First-principles data

Calculations on orthorhombic SiS2 in Ibam (-1.5% uniaxial strain along [010]) with DFT-r2SCAN yield a theoretical smallest valence-to-conduction band gap at the same k-point of 3.313 eV.